Simulation summary

Cd₃ZnO₄ in P-43m, no. 215 / PBE0 (remark: doubtful: it includes the strain energy of another functional's geometry) / alloy formation enthalpy from the F-43m parent compounds CdO and ZnO 16.60 meV/atom